First-principles data

With HSE06, we obtain for MgAg2SiTe4 (space group #121) a heat of formation of -0.38 eV atom⁻¹. Calculations on Cs2Rb2TeSe (space group Imma) with MACE-MPA-0 (machine-learned potential) yield a heat of formation of -1.06 eV atom⁻¹. With OFR2, we obtain for PbSbF5 (space group Cc) (remark: doubtful: it includes the strain energy of another functional's geometry) a heat of formation of -2.31 eV atom⁻¹. With PET-MAD-S 1.6+D3(BJ) (machine-learned potential), we obtain for Li4Sc2Al2Se3S5 (space group #1) a heat of formation of -1.61 eV atom⁻¹.